Computed values

Formula; Case; Method; Remark; C 1s binding energy (referenced to the vacuum level of the adsorbate-free surface, calibrated to one measured line) [eV]
monoclinic HfO₂(1̄11) chlorinated to 2.3 terminal and 6.9 bridging Cl per nm²; C atom (bonded to H and 2 O) of intact adsorbed HCOOH, coverage 0.76 per nm²; r²SCAN ΔSCF on r²SCAN+rVV10 geometries; "its lab check passed, but had no case like this; less sure, as electrons probably drifted into a level that the hole pulls down"; 295.36